Q: What does r²SCAN on HSE06 geometries give for the V_O–Nb_Hf center in monoclinic hafnia (charge -3, spin 1, on the O site with 3 Hf at a mean 2.08 Å, about C1 symmetry, nucleus: O with 2 Hf at 1.99 to 2.06 Å and 1 Nb at 2.10 Å, 2.1 Å from the atom with the most spin) (remark: the ground state is unsure)?
A: The ¹⁷O quadrupole coupling constant is -1.08 MHz and the atomic spin population (Voronoi partitioning) is 0.081 electrons.

Task: estimate the HSE result for Al on Si's site next to F on O's site in HfSiO4 [I41/amd] (charge -1, spin 1/2, about Cs symmetry, nucleus: O with 1 Si at 1.63 Å and 2 Hf at 2.11 to 2.25 Å, 4.35 Å from the atom with the most spin, mean of 2 alike) (remark: this charge is never the stable one; the sign means little, as η is near 1).
Answer: ¹⁷O quadrupole coupling constant -2.82 MHz and EFG asymmetry parameter η 0.92

Q: What does r²SCAN on HSE06 geometries give for the Hᵢ–Ge_La center in A-lanthana (charge +1, spin 1/2, about Cs symmetry, nucleus: O with 1 H at 0.98 Å and 5 La at 2.58 to 2.85 Å, 3.28 Å from the atom with the most spin) (remark: this charge is never the stable one)?
A: The ¹⁷O quadrupole coupling constant is -7.06 MHz and the atomic spin population (Voronoi partitioning) is 0.021 electrons.

Task: estimate the r²SCAN on HSE06 geometries result for the Oᵢ–Oᵢ center in cubic yttria (charge -1, spin 1/2, about C1 symmetry, nucleus: O with 4 Y at 2.22 to 2.29 Å, 2.78 Å from the atom with the most spin) (remark: this charge is never the stable one).
Answer: ¹⁷O quadrupole coupling constant -0.80 MHz and atomic spin population (Voronoi partitioning) 0.035 electrons

Q: What does r²SCAN on HSE06 geometries give for Co_Zr in monoclinic zirconium dioxide [#14] (charge -2, spin 3/2, about C1 symmetry, nucleus: O with 2 Zr at 1.99 to 2.01 Å and 1 Co at 2.16 Å, 2.16 Å from the atom with the most spin)?
A: The ¹⁷O quadrupole coupling constant is -0.40 MHz and the atomic spin population (Voronoi partitioning) is 0.048 electrons.

Task: estimate the r²SCAN on HSE06 geometries result for the Cuᵢ–Hf_Si center in quartz (silica) [#154] (charge 0, spin 1/2, about C1 symmetry, nucleus: O with 1 Si at 1.59 Å and 1 Hf at 1.98 Å, 2.56 Å from the atom with the most spin) (remark: this charge is never the stable one).
Answer: ¹⁷O quadrupole coupling constant -2.48 MHz and atomic spin population (Voronoi partitioning) 0.107 electrons

Task: estimate the r²SCAN on HSE06 geometries result for the V_O–La_Zr center in HZO (HfZrO₄) [#7] (polar orthorhombic phase, Hf and Zr in alternate (001) planes, charge 0, spin 1/2, on the O site with 1 Hf and 2 Zr at a mean 2.11 Å, about C1 symmetry, nucleus: O with 2 Zr at 2.13 to 2.27 Å and 2 Hf at 2.14 to 2.17 Å, 2.17 Å from the atom with the most spin).
Answer: ¹⁷O quadrupole coupling constant -1.52 MHz and atomic spin population (Voronoi partitioning) 0.009 electrons

Q: What does r²SCAN on HSE06 geometries give for the F_O–Al_Ti center in tetragonal STO (charge +1, spin 1/2, on the O site with 4 Sr and 2 Ti at a mean 2.49 Å, about C1 symmetry, nucleus: O with 1 Al at 1.87 Å, 1 Ti at 2.18 Å and 3 Sr at 2.72 to 2.82 Å, with the most spin, mean of 2 alike) (remark: some of the distortion may be the host's own)?
A: The ¹⁷O quadrupole coupling constant is -6.75 MHz and the atomic spin population (Voronoi partitioning) is 0.414 electrons.

Task: estimate the HSE result for Cᵢ in monoclinic gallium(III) oxide (charge +1, spin 1/2, about C1 symmetry, nucleus: O with 1 C at 1.34 Å and 2 Ga at 1.93 to 2.05 Å, 1.34 Å from the atom with the most spin) (remark: this charge is never the stable one; the sign means little, as η is near 1).
Answer: ¹⁷O quadrupole coupling constant 7.33 MHz and EFG asymmetry parameter η 0.94

Q: What does r²SCAN on HSE06 geometries give for the Si_Al–Hf_Al center in α-aluminum oxide [#167] (charge -1, spin 1/2, about C3 symmetry, nucleus: O with 3 Al at 1.85 to 1.95 Å and 1 Si at 1.87 Å, 1.87 Å from the atom with the most spin, mean of 3 alike) (remark: this charge is never the stable one)?
A: The ¹⁷O quadrupole coupling constant is 1.98 MHz and the atomic spin population (Voronoi partitioning) is 0.087 electrons.

Q: What does r²SCAN on HSE06 geometries give for Sc on Mg's site next to a vacancy of Mg in MgO [Fm-3m] (charge +2, spin 3/2, about C2v symmetry, nucleus: O with 6 Mg at 2.09 to 2.13 Å, 5.12 Å from the atom with the most spin, mean of 2 alike)?
A: The ¹⁷O quadrupole coupling constant is -0.93 MHz and the atomic spin population (Voronoi partitioning) is 0.043 electrons.

Q: What does HSE give for Mn_Ti in anatase titanium dioxide [#141] (charge -2, spin 5/2, about D2d symmetry, nucleus: O with 2 Ti at 1.86 to 1.87 Å and 1 Mn at 2.19 Å, 2.19 Å from the atom with the most spin, mean of 2 alike) (remark: the sign means little, as η is near 1)?
A: The ¹⁷O quadrupole coupling constant is 1.17 MHz and the EFG asymmetry parameter η is 0.95.